First-principles data

- pristine molybdenum (110) substrate, F atom (bonded to C; F-C 1.34 Å; one of 3 alike) of intact adsorbed hexafluoroacetylacetone (enol), adsorbed at an areal density of 0.89/nm²: RPBE ΔSCF on r2SCAN+rVV10 geometries (remark: not checked against measurements) core-level F 1s binding-energy shift (relative to F bonded to C in gaseous Hhfac, 1.35 Å from its heavy neighbour, after adding the adsorbate-free surface's work function) -2.13 eV
- O-precovered Ru(0001) (0.25 ML, hcp sites, 2×2), F atom (bonded to 3 Ru of the surface) of reacted SF4 (split into F3S (on Ru) and F (on Ru)), adsorbed at an areal density of 0.99/nm²: r2SCAN ΔSCF on r2SCAN+rVV10 geometries (remark: not checked against measurements; other products may be lower) core-level F 1s binding-energy shift (relative to F bonded to S in gaseous SF4, the mean over its unlike such atoms, after adding the adsorbate-free surface's work function) -5.71 eV, initial-state part of the F 1s shift (relative to F bonded to S in gaseous SF4, the mean over its unlike such atoms, after adding the adsorbate-free surface's work function) -1.52 eV, final-state (screening) part of the F 1s shift (relative to F bonded to S in gaseous SF4, the mean over its unlike such atoms, after adding the adsorbate-free surface's work function) -4.19 eV
- Ir(111) surface with a 1/4 ML (2×2) oxygen overlayer in fcc hollow sites, F atom (bonded to C; one of 2 alike) of intact adsorbed CF2, adsorbed at an areal density of 0.98/nm²: r2SCAN ΔSCF on r2SCAN+rVV10 geometries (remark: not checked against measurements; at best metastable, as a reacted form is lower) core-level F 1s binding-energy shift (relative to F bonded to C in gaseous CF2, after adding the adsorbate-free surface's work function) -2.98 eV, initial-state part of the F 1s shift (relative to F bonded to C in gaseous CF2, after adding the adsorbate-free surface's work function) 0.37 eV, final-state (screening) part of the F 1s shift (relative to F bonded to C in gaseous CF2, after adding the adsorbate-free surface's work function) -3.35 eV
- bare TiN (100) substrate, F atom (in F2S, which has no bond to the surface; bonded to S; one of 2 alike) of reacted SF6 (split into F2S (with no bond to the surface) and 4 × F (on Ti)), adsorbed at an areal density of 0.86/nm²: RPBE ΔSCF on r2SCAN+rVV10 geometries (remark: not checked against measurements; other products may be lower; a charge-transfer final state, so the main line may lie higher) core-level F 1s binding-energy shift (relative to F bonded to S in gaseous SF6, after adding the adsorbate-free surface's work function) -5.96 eV
- bare a-InGaZnO4, F atom (bonded to Xe, and to Ga of the surface) of intact adsorbed XeF2, adsorbed at an areal density of 0.86/nm²: PBEsol ΔSCF on r2SCAN+rVV10 geometries (remark: not checked against measurements; one small patch, and a learned potential made the glass; at best metastable, as a reacted form is lower; less sure, as electrons probably drifted into a level that the hole pulls down) core-level F 1s binding-energy shift (relative to F bonded to Xe in gaseous XeF2) -0.41 eV
- α-cristobalite SiO2(101) with 4.9 Si-CH3 per nm², F atom (bonded to Si of the surface) of reacted ClF3 (split into ClF (with no bond to the surface), CH3F (with CH3 from the slab, with no bond to the surface) and F (on Si)), coverage 0.61 per nm²: HSE06 ΔSCF on r2SCAN+rVV10 geometries (remark: not checked against measurements; other products may be lower) core-level F 1s binding-energy shift (relative to F bonded to Cl in gaseous ClF3, the mean over its unlike such atoms) -1.36 eV
- bare NiAl (110) substrate, F atom (bonded to Al of the surface) of reacted CF (split into C (on Al and Ni) and F (on Al)), adsorbed at an areal density of 1.08/nm²: RPBE ΔSCF on r2SCAN+rVV10 geometries (remark: not checked against measurements; other products may be lower) core-level F 1s binding-energy shift (relative to F bonded to H in gaseous HF, after adding the adsorbate-free surface's work function) -6.31 eV
- clean monoclinic HfO2(-111) surface, F atom (bonded to Mo; F-Mo 1.84 Å) of intact adsorbed MoF6, adsorbed at an areal density of 0.76/nm²: r2SCAN ΔSCF on r2SCAN+rVV10 geometries (remark: not checked against measurements; at best metastable, as a reacted form is lower; less sure, as electrons probably drifted into a level that the hole pulls down) core-level F 1s binding-energy shift (relative to F bonded to Mo in gaseous MoF6) -2.82 eV, final-state (screening) part of the F 1s shift (relative to F bonded to Mo in gaseous MoF6) -1.70 eV
- Si(100)-(2×1) with the dangling bond of every dimer atom saturated by one H, F atom (in C5H6F3O2; bonded to C; one of 3 alike) of reacted trifluoroacetylacetone (enol) (turned into C5H6F3O2 (with H from the slab, on Si)), adsorbed at an areal density of 0.85/nm²: PBEsol ΔSCF on r2SCAN+rVV10 geometries (remark: not checked against measurements; other products may be lower) core-level F 1s binding-energy shift (relative to F bonded to C in gaseous Htfac) -1.73 eV
- pristine rhodium (111) substrate, F atom (bonded to Mo, and to Rh of the surface; one of 4 alike) of intact adsorbed MoF6, adsorbed at an areal density of 1.01/nm²: r2SCAN ΔSCF on r2SCAN+rVV10 geometries (remark: not checked against measurements) core-level F 1s binding-energy shift (relative to F bonded to Mo in gaseous MoF6, after adding the adsorbate-free surface's work function) -4.92 eV, initial-state part of the F 1s shift (relative to F bonded to Mo in gaseous MoF6, after adding the adsorbate-free surface's work function) -2.10 eV, final-state (screening) part of the F 1s shift (relative to F bonded to Mo in gaseous MoF6, after adding the adsorbate-free surface's work function) -2.82 eV
- amorphous Al2O3 with 7.2 F atoms/nm², F atom (bonded to Al of the surface) of intact adsorbed ClF3, adsorbed at an areal density of 0.90/nm²: HSE06 ΔSCF on r2SCAN+rVV10 geometries (remark: not checked against measurements; one small patch, and a learned potential made the glass; the surface is metastable, as it has a lower form; partly dissociated, with a bond stretched by over 18%; a bond of the surface opens) core-level F 1s binding-energy shift (relative to F bonded to Cl in gaseous ClF3, 1.71 Å from its heavy neighbour) -0.36 eV
- bare CoSi2(111) slab whose topmost trilayer is Si–Co–Si, F atom (bonded to Si of the surface) of reacted CF (split into C (on Si) and F (on Si)), adsorbed at an areal density of 0.91/nm²: PBEsol ΔSCF on r2SCAN+rVV10 geometries (remark: not checked against measurements; other products may be lower) core-level F 1s binding-energy shift (relative to F bonded to H in gaseous HF, after adding the adsorbate-free surface's work function) -4.14 eV
- Si0.5Ge0.5(100)(2×1) surface with one hydrogen atom bonded to each end of every dimer, F atom (in C4F6; bonded to C; F-C 1.34 Å; one of 3 alike) of reacted hexafluorobutadiene (inserted into a surface Ge-Si bond), adsorbed at an areal density of 0.82/nm²: r2SCAN ΔSCF on r2SCAN+rVV10 geometries (remark: not checked against measurements; one random arrangement of the alloy; other products may be lower) core-level F 1s binding-energy shift (relative to F bonded to C in gaseous C4F6, 1.35 Å from its heavy neighbour) -1.72 eV, initial-state part of the F 1s shift (relative to F bonded to C in gaseous C4F6, 1.35 Å from its heavy neighbour) -0.07 eV, final-state (screening) part of the F 1s shift (relative to F bonded to C in gaseous C4F6, 1.35 Å from its heavy neighbour) -1.65 eV
- bare C54-TiSi2(001), F atom (bonded to Ti of the surface; one of 2 alike) of reacted MoF6 (split into F4Mo (on Si and Ti) and 2 × F (on Ti)), coverage 0.64 per nm²: RPBE ΔSCF on r2SCAN+rVV10 geometries (remark: not checked against measurements; the thin slab distorts; the surface is metastable, as it has a lower form; other products may be lower) core-level F 1s binding-energy shift (relative to F bonded to Mo in gaseous MoF6, after adding the adsorbate-free surface's work function) -5.65 eV
- NiSi(010) (clean surface, Pnma indexing, b = shortest axis), F atom (bonded to Si of the surface; one of 2 alike) of reacted XeF2 (split into Xe (on Ni) and 2 × F (on Si)), adsorbed at an areal density of 0.89/nm²: RPBE ΔSCF on r2SCAN+rVV10 geometries (remark: not checked against measurements; the thin slab distorts; the surface is metastable, as it has a lower form; other products may be lower) core-level F 1s binding-energy shift (relative to F bonded to Xe in gaseous XeF2, after adding the adsorbate-free surface's work function) -1.75 eV
- monoclinic ZrO2 (space group P2_1/c, #14), fluorine-germanium pair (F_O–Ge_Zr), charge +1, on the O site with 3 Zr at 2.05 to 2.16 Å, atom: F with 2 Zr at 2.20 to 2.27 Å, 1 Ge at 2.39 Å and 5 O at 2.60 to 2.80 Å, part of the defect: HSE06 ΔSCF on r2SCAN geometries (remark: such values missed their lab check, which had only other elements) core-level F 1s binding-energy shift (relative to F on O's site at charge +1) -0.94 eV
- ZnO, fluorine-nitrogen pair (F_O–N_O), charge 0, atom: F with 4 Zn at 2.11 to 2.32 Å, part of the defect: PBEsol ΔSCF on r2SCAN geometries (remark: such values missed their lab check, which had only other elements) core-level F 1s binding-energy shift (relative to F on O's site at charge +1) -0.47 eV
- HfZrO4 (space group Pc, #7), fluorine-vacancy pair (F_O–V_O), polar orthorhombic phase, Hf and Zr in alternate (001) planes, charge -3, on the O site with 2 Hf at 2.04 to 2.13 Å and 1 Zr at 2.17 Å and the O site with 2 Zr at 2.04 to 2.16 Å and 1 Hf at 2.13 Å, atom: F with 1 Hf at 2.14 Å, 2 Zr at 2.23 to 2.27 Å and 6 O at 2.51 to 2.77 Å, part of the defect: HSE06 ΔSCF on r2SCAN geometries (remark: such values missed their lab check, which had only other elements) core-level F 1s binding-energy shift (relative to F on O's site at charge +1) -1.05 eV
- (0001)-oriented β-Si3N4 with surface concentrations of 6.0 × 10¹⁴ NH2/cm² and 6.0 × 10¹⁴ NH/cm², F atom (in C2F3O2, which has no bond to the surface; bonded to C; one of 3 alike) of reacted CF3COOH (split into C2F3O2 (with no bond to the surface) and H (on N)), adsorbed at an areal density of 0.67/nm²: r2SCAN ΔSCF on r2SCAN+rVV10 geometries (remark: not checked against measurements; other products may be lower) core-level F 1s binding-energy shift (relative to F bonded to C in gaseous CF3COOH) -2.53 eV, initial-state part of the F 1s shift (relative to F bonded to C in gaseous CF3COOH) -1.52 eV, final-state (screening) part of the F 1s shift (relative to F bonded to C in gaseous CF3COOH) -1.01 eV